1. SrIn3Ga (space group #107): DFT (r2SCAN) g(E_F) 0.19 per eV per atom
2. NiPdIn2 (space group #225): DFT (r2SCAN) Bader partial charge averaged over Ni sites -0.30 e, Bader partial charge averaged over Pd sites -0.69 e, Bader partial charge averaged over In sites 0.49 e